Q: What does DD-r2SCAN give for a Pd atom occupying a Ga lattice site in monoclinic gallia (lowest-energy structure taken separately for each charge) (remark: not checked against measurements)?
A: The defect relaxation volume in charge state +1 at EF = E_VBM is 1.3 Å^3, the relaxation volume (charge state +1, electron reservoir at the CBM) is 8.5 Å^3, the sensitivity of the defect formation energy to biaxial tensile strain in the (001) plane, charge state +1, electron chemical potential at the VBM is -13 meV/% and the ∂E_form/∂ε for [100] uniaxial loading with free lateral relaxation, tensile strain positive, charge +1, Fermi energy at the VBM is 7 meV/%.

Q: What does RPBE//rev-vdW-DF2 give for Ir(C2H4)2(acac) adsorbed on Ir(211) precovered with 4.4 Al per nm² (1.82 nm² cell, acac: acetylacetonate) (remark: the same calculation in rev-vdW-DF2 missed its lab check on clean surfaces; an adsorbed state may be short-lived; it may split as it lands)?
A: The adsorption energy penalty vs. the clean surface (positive = weaker binding) is -0.12 eV.

Q: What does HSE06 ΔSCF on r2SCAN+rVV10 geometries give for a C atom (in a molecule with no bond to the surface; bonded to H, N and C; one of 2 alike) of intact adsorbed pyridine on α-cristobalite SiO₂(101) with OSiMe3 and OH coverages of 2.4 and 2.4 nm⁻² (adsorbate coverage of 0.61 per nm²) (remark: not checked against measurements; one of several forms of this termination)?
A: The core-level C 1s binding-energy shift (relative to C bonded to H, N and C in gaseous pyridine) is -0.43 eV.

Q: What does transition-state theory on r2SCAN+rVV10 give for the reaction N-H* + MoCl5 → N-MoCl4* + HCl at a full inhibitor layer of acetic acid (bound by AcOH + NH2* → C2H3O2* + NH3; 4.3 per nm²), less one molecule per cell, on a-Si₃N₄ with 4.3 NH₂/nm² and 4.3 NH/nm² (cell footprint 1.16 nm², gas pressure set to 10 Pa) (remark: not checked against measurements; a higher saddle may lie on the way; from a constrained structure, not a true saddle; its edge-sharing tetrahedra may be unusually reactive; one patch of a glass that a learned potential made; the by-product is still bonded; the slab has a lower form; with estimated vibrations)?
A: The log10(net TOF / s⁻¹) at 250 °C, without competing reactions is 4.1, the log10(net TOF / s⁻¹) at 400 °C, without competing reactions is 3.9 and the log10(net TOF / s⁻¹) at 550 °C, without competing reactions is 3.2.

Q: What does CCSD(T)//ωB97X-D3(BJ) give for the gas-phase dissociative ionization e⁻ + Se(SiMe3) → Se⁺ + SiMe3 + 2 e⁻ (remark: not checked against measurements)?
A: The thermodynamic threshold energy at 0 K is 12.98 eV.

Task: estimate the r2SCAN meta-GGA result for an O atom (bonded to 1 In and 3 Ga; 3.16 Å from the defect) at an O vacancy (charge 0; the missing O was bonded to 2 In, 1 Ga and 1 Zn; nearest metals In at 1.8 Å, Zn at 1.9 Å, Ga at 2.2 Å, In at 2.7 Å and Zn at 3.2 Å) in amorphous-phase InGaZnO₄ (remark: not checked against measurements; a learned potential made the glass; with the core hole its sign may differ).
Answer: initial-state O 1s core-level binding energy shift relative to the O average in the defect-free film 0.40 eV and O 1s binding energy shift in the initial-state approximation, relative to the same atom without the defect 0.06 eV

Q: What does r2SCAN-D4//ωB97X-D3(BJ) give for the dissociative attachment process e + ZrOBr → Br + ZrO⁻ in the gas phase (remark: not checked against measurements)?
A: The thermodynamic threshold energy at 0 K is 3.26 eV.

Task: estimate the HSE06 hybrid DFT result for an Ag atom occupying a Zr lattice site in orthorhombic zirconium oxide (Pca2₁) (remark: less sure for a partly filled d or f shell; the host's gap may be too narrow).
Answer: ε(+/0) − Ev 0.62 eV, Ec − ε(+/0) 4.91 eV, ε(0/-) − Ev 1.10 eV, Ec − ε(0/-) 4.43 eV, ε(-/2-) − Ev 1.73 eV and Ec − ε(-/2-) 3.80 eV

Task: estimate the scalar-relativistic ωB97M-V result for a free pair of neutral titanium and vanadium atoms (ΔE = E_pair − ΣE_atom, lowest electronic state identified) (remark: not checked against measurements).
Answer: interatomic potential at 1.8 Å -0.382 eV

Task: estimate the r2SCAN ΔSCF on r2SCAN+rVV10 geometries result for an S atom (in ClOS; bonded to O and Cl, and to O of the surface) of reacted SOCl2 (split into ClOS (on Hf and O) and Cl (on Hf)) on OH-terminated m-HfO₂(-111) (terminal OH: 2.3 nm⁻², bridging OH: 2.3 nm⁻²) (adsorbate coverage of 0.76 per nm²) (remark: its lab check passed, but had no case like this; other products may be lower; less sure, as electrons probably drifted into a level that the hole pulls down).
Answer: EB(S 2p3/2) (adsorbate-free surface E_vac = 0, calibrated to one experimental line) 172.58 eV

Task: estimate the RPBE result for orthorhombic LaPd (Cmcm) (remark: not checked against measurements).
Answer: electron-phonon mass enhancement parameter λ 0.359, transport electron-phonon coupling constant λtr along a 0.358, transport electron-phonon coupling constant λtr along b 0.346, transport electron-phonon coupling constant λtr along c 0.349 and logarithmic mean phonon energy, ω_log 8.05 meV

Q: What does ωB97M-V//ωB97X-D3(BJ) give for the ionizing collision of an electron with a free Ta(O)H₂ molecule producing TaH₂ + O⁺ + 2e (remark: not checked against measurements; a ground state's spin is unsure)?
A: The thermodynamic threshold energy at 0 K is 22.19 eV.

Q: What does RPBE at r2SCAN's lattice give for a Si atom occupying an Y lattice site in bixbyite yttrium(III) oxide (charge -1, C1 symmetry, local vibrational mode: the 3rd highest of 3) (remark: its lab check passed, but had no case like this)?
A: The harmonic wavenumber is 686 cm-1.

Task: estimate the DFT (PBEsol) result for Cl solute at the bcc Mo Σ5 (001) twist grain boundary (area per solute atom of 0.99 nm²) (remark: the same calculation in r2SCAN missed its lab check).
Answer: segregation energy at the most stable site, relative to a substitutional site in bulk Mo (negative = favorable segregation) -1.89 eV

Q: What does r2SCAN ΔSCF give for an O atom (neighbours Zn at 2.01 Å (which has 4 O), In at 2.11 Å (5 O), In at 2.17 Å (7 O), In at 2.30 Å (6 O); 2.51 Å from the defect) at an O vacancy (charge +2; the missing O was bonded to 2 In and 1 Zn; nearest metals Zn at 2.0 Å, In at 2.4 Å, In at 2.5 Å, In at 3.4 Å and In at 3.5 Å) in a-InGaZnO (In:Ga:Zn = 5:1:3) (remark: not checked against measurements; a learned potential made the glass; without the cell's charged background, about 0.2 eV higher per unit of positive charge)?
A: The O 1s core-level shift (CLS) from the mean O binding energy in the pristine film is 0.32 eV.

Task: estimate the LAK on r2SCAN+rVV10 geometries result for 2H-WSe₂:Nb (P63/mmc, [Nb] = 5.0×10²⁰ cm⁻³, 3.12% of W sites) (bulk layered host at its undoped r2SCAN+rVV10 lattice constants, regularly spaced neutral dopants, without spin-orbit effects) (remark: the same calculation in HSE06 missed its lab check).
Answer: rigid-band optical mass of the undoped host at the same hole density 0.837 mₑ and unscreened plasma energy of the undoped host in the rigid-band approximation at the same hole concentration 0.911 eV